Computed values

[DFT-r2SCAN] OsCo₂Cr (space group Cmcm): nearest neighbours (Co–Co) = 2.50 Å, nearest neighbours (Co–Os) = 2.54 Å, nearest neighbours (Cr–Co) = 2.55 Å
[DFT-r2SCAN] Sc₆SiAs₂Te₃ (space group C2/m): resistivity times mean free path along worst axis = 38.1 ×10⁻¹⁶ Ω m²
[DFT-r2SCAN] ZrSr₆O₈ (space group Fm3̄m): electron effective mass = 0.63 electron masses
[DFT-r2SCAN] BiPd₂Y₅ (space group I4/mcm): plasma frequency = 1.85 eV, rms Fermi velocity = 2.23 ×10⁵ m/s, resistivity times mean free path = 34.6 ×10⁻¹⁶ Ω m², lowest plasma frequency = 1.82 eV, highest plasma frequency = 1.92 eV, resistivity times mean free path along best axis = 32.4 ×10⁻¹⁶ Ω m²
[DFT-r2SCAN] SrMgRh (space group I4/mmm): volume = 24.3 Å³ per atom
[DFT-r2SCAN] BeCsPO₄ (space group Pnma): bulk modulus = 74 GPa
[r²SCAN+rVV10 shifted to the HSE06 gap] C₂₂H₂₅NO₅S (space group P1): refractive index at long wavelengths = 1.71, electronic permittivity = 2.92, refractive index at 589 nm = 1.74, birefringence at long wavelengths = 0.150, birefringence at 589 nm = 0.170, Abbe number = 29
[DFT-r2SCAN] AgSrSF (space group P4/nmm): electron density of states mass = 0.40 m_e, effective density of conduction states at 300 K = 6.2e+18 per cm³, distance to the next conduction band = 2.26 eV, hole mass = 1.2 m_e, hole density of states mass = 3.9 m_e, effective density of valence states at 300 K = 1.9e+20 per cm³